DFT results

We ran PET-MAD-S 1.6 (machine-learned potential) on TiNb2CN2 (space group Imm2) (remark: without LO-TO splitting) and found that its highest phonon wavenumber at q = 0 (without LO–TO splitting) is 628 cm-1.